Computed values

| formula | symmetry | system | functional | remark | result | experiment |
|---|---|---|---|---|---|---|
| simple cubic As | - | - | WC | - | density of states within about 0.2 eV of the Fermi level 0.441 states/eV per atom; mean Fermi velocity 15.84 10⁵ m/s; shear modulus (Hill average) 41.41 GPa; Young's modulus (Hill average) 107.1 GPa; elastic constant C11 195.3 GPa; elastic constant C12 31.57 GPa | As (R-3m): Young's modulus 75.8 GPa |
| Pb2CGe | R3m | - | RPBE+D3 | - | density of states within about 0.2 eV of the Fermi level 0.265 states/eV per atom; mean Fermi velocity 5.373 10⁵ m/s | - |
| Pt4GeSi3 | No. 6 | - | GGA-PBE | - | density of states within about 0.2 eV of the Fermi level 0.231 states/eV per atom | - |
| TaSi4C5 | No. 160 | - | GFN1-xTB (tight binding) | - | density of states within about 0.2 eV of the Fermi level 0.299 states/eV per atom | - |
| ZrReS4 | No. 187 | - | GGA-PBE | - | density of states within about 0.2 eV of the Fermi level 0.570 states/eV per atom | - |
| VMo4 | No. 69 | uniaxial strain ε = -4.5% along [100] | LDA | - | density of states within about 0.2 eV of the Fermi level 0.608 states/eV per atom | - |
| Ni3In2PBr | No. 160 | (0001) biaxial strain, ε = -2% | WC | - | density of states within about 0.2 eV of the Fermi level 0.469 states/eV per atom | - |
| Sn2Si3 | No. 44 | - | r²SCAN | doubtful | density of states within about 0.2 eV of the Fermi level 0.051 states/eV per atom | - |
| TiCo | No. 221 | - | PW91 | not the ground state | density of states within about 0.2 eV of the Fermi level 0.996 states/eV per atom; mean Fermi velocity 3.297 10⁵ m/s; spin polarisation near the Fermi level 24.64 %; largest spin moment on one atom 0.800 μB | - |
| MoReS4 | No. 160 | - | r2SCAN+rVV10 | doubtful: the average over energy may be far from the value at the Fermi level itself, and can even change the other way | density of states within about 0.2 eV of the Fermi level 0.653 states/eV per atom | - |
| PtNi5Al2 | No. 166 | - | GGA-PBEsol | doubtful | density of states within about 0.2 eV of the Fermi level 0.756 states/eV per atom | - |
| Ta2VC3 | I4/mmm | +0.75% biaxial strain in the (001) plane | GGA-PBEsol | - | density of states within about 0.2 eV of the Fermi level 0.418 states/eV per atom; energy relative to the unstrained cell 3.024 meV/atom; mean in-plane stress, positive in tension 6.027 GPa | - |
| BaSrNb2O6 | No. 123 | - | RPBE | - | density of states within about 0.2 eV of the Fermi level 0.263 states/eV per atom | - |
| CuAgInSn | No. 156 | (10-10) biaxial strain, ε = +3% | LDA | - | density of states within about 0.2 eV of the Fermi level 0.368 states/eV per atom; mean Fermi velocity 9.594 10⁵ m/s; energy relative to the unstrained cell 12.75 meV/atom; mean in-plane stress, positive in tension 3.272 GPa | - |
| Co2PtPd | Pmmm | +1.5% biaxial strain in the (001) plane | GGA-PBE | - | density of states within about 0.2 eV of the Fermi level 1.129 states/eV per atom; mean Fermi velocity 3.194 10⁵ m/s; spin polarisation near the Fermi level -67.89 %; largest spin moment on one atom 1.890 μB | - |
| PtNi3Si4 | No. 6 | - | r2SCAN+rVV10 | - | density of states within about 0.2 eV of the Fermi level 0.258 states/eV per atom | - |
| MgBNi3 | No. 221 | constrained to the MgCNi3 lattice | revTPSS | - | density of states within about 0.2 eV of the Fermi level 0.724 states/eV per atom; largest spin moment on one atom 0.000 μB | - |
| CsCl-type NiMn | - | at a pressure of 10 GPa | GGA-PBE | - | density of states within about 0.2 eV of the Fermi level 0.760 states/eV per atom; mean Fermi velocity 3.535 10⁵ m/s; spin polarisation near the Fermi level -65.44 %; largest spin moment on one atom 3.431 μB | - |
| bcc W | - | - | r²SCAN | - | density of states within about 0.2 eV of the Fermi level 0.431 states/eV per atom; mean Fermi velocity 8.148 10⁵ m/s | - |
| Pd2Ni2GeSi3 | No. 6 | +4.5% shear, axes [010] and [100] | GGA-PBE | - | density of states within about 0.2 eV of the Fermi level 0.301 states/eV per atom; energy relative to the unstrained cell 7.856 meV/atom; shear stress 3.957 GPa | - |
| Pb2HfRuO6 | No. 107 | - | GGA-PBEsol | - | density of states within about 0.2 eV of the Fermi level 0.304 states/eV per atom; spin polarisation near the Fermi level -79.71 % | - |
| NiAgAl2 | R3m | +3% biaxial strain in the (0001) plane | GGA-PBE | - | density of states within about 0.2 eV of the Fermi level 0.538 states/eV per atom; mean Fermi velocity 5.341 10⁵ m/s; mean in-plane stress, positive in tension 4.384 GPa | - |
| Cu5NiSn2 | No. 25 | - | GGA-PBEsol | - | density of states within about 0.2 eV of the Fermi level 0.339 states/eV per atom | - |
| B2 NiAl | Pm-3m | +1.5% biaxial strain in the (111) plane, other dimensions held | GGA-PBEsol | - | density of states within about 0.2 eV of the Fermi level 0.424 states/eV per atom; mean Fermi velocity 6.932 10⁵ m/s; energy relative to the unstrained cell 6.520 meV/atom; mean in-plane stress, positive in tension 6.051 GPa | - |
| TaTiMo2 | No. 35 | - | GGA-PBEsol | - | density of states within about 0.2 eV of the Fermi level 1.091 states/eV per atom; mean Fermi velocity 3.700 10⁵ m/s; Drude plasma energy (mean over directions) 6.137 eV; resistivity times mean free path, ρλ (mean over directions) 6.680 10⁻¹⁶ Ω m² | - |
| MnNbCl6 | P-31m | - | rev-vdW-DF2 | doubtful | density of states within about 0.2 eV of the Fermi level 0.255 states/eV per atom; spin polarisation near the Fermi level -91.48 % | - |
| CrC | No. 187 | constrained to the WC lattice | GGA-PBE | - | density of states within about 0.2 eV of the Fermi level 0.454 states/eV per atom; mean Fermi velocity 2.730 10⁵ m/s; largest spin moment on one atom 0.000 μB | - |
| WPI | - | ultrathin sheet, +3% in-plane biaxial strain | LDA | doubtful | density of states within about 0.2 eV of the Fermi level 0.410 states/eV per atom | - |
| Pb3SiO | Pm-3m | - | GGA-PBE | doubtful | density of states within about 0.2 eV of the Fermi level 0.236 states/eV per atom | - |
| Ti3Se2Te4 | No. 156 | - | LDA | - | density of states within about 0.2 eV of the Fermi level 0.456 states/eV per atom | - |
| GeBiGaTe4 | No. 160 | (0001) biaxial strain, ε = +1% | rev-vdW-DF2 | doubtful | density of states within about 0.2 eV of the Fermi level 0.273 states/eV per atom | - |
| Ag3Cu3In2 | No. 25 | - | revPBE | - | density of states within about 0.2 eV of the Fermi level 0.295 states/eV per atom | - |